Simulation summary

Ni4YSb2(100) surface (P4_2/mnm), 7.4 Å thick film
functional: optPBE-vdW
remark: doubtful: it includes the strain energy of another functional's geometry
E_surf: 1.33 J/m2